Computed values

Calculations on an O atom (neighbours Ga at 1.82 Å (which has 4 O), Ga at 1.85 Å (4 O), Ga at 1.91 Å (4 O); 2.44 Å from the defect) at an O vacancy (charge +2; the missing O was bonded to 3 Ga; nearest metals Ga at 2.1 Å, Ga at 2.4 Å, Ga at 3.0 Å, Ga at 3.1 Å and Ga at 3.6 Å) in amorphous indium gallium oxide with an atomic In:Ga ratio of 1:5 (1 eV broadening, energy scale calibrated to ZnO's measured peak) with r2SCAN with a full core hole (remark: such values missed their lab check; a learned potential made the glass; includes a lasting rearrangement of the glass) yield an O K-edge absorption onset at a cross section of 0.25 Mb of 533.04 eV, a centre of gravity of the oxygen K-edge X-ray absorption spectrum over 528–548 eV of 538.84 eV, an O K-edge XAS peak position (1st of 2 peaks) of 535.4 eV and an O K-edge photoabsorption peak location (no. 2 of 2) of 538.0 eV.